We ran DFT-PBEsol on W$_{2}$Ru$_{5}$Cu (space group Amm2, No. 38) and found that its volume is 13.6 Å³/atom.